Calculated properties

[LDA on r2SCAN+rVV10 geometries] a free-standing (101) film of 8 cation layers cut from polar orthorhombic (Pca21) Hf0.5Zr0.5O2, polar axis c, Hf and Zr in alternate planes, with 1 × (O replaced by N on the positive face and H⁺ added on the negative face) per 37 Å² cell (remark: not checked against measurements; the bare film is only metastable): reaction energy ΔEr of the bare film with NH₃, releasing H₂O, per pair of charges placed on the faces (negative if exothermic) = 0.295 eV
[r2SCAN+rVV10] substrate-free ZrO₂ film with a thickness of 4 cation layers, cut parallel to the (100) plane of the polar Pca21 crystal, polar axis along c, 2 O per surface replaced by 2 F each, per 26 Å² cell (remark: not checked against measurements; the bare film is only metastable): formation energy of the F-substituted slab from the clean slab and HF with loss of H₂O, per O replaced by 2 F (negative if favourable) = -2.599 eV, ionization energy shift with respect to the bare film (referenced to the bulk band edge, average of both faces) = 1.51 eV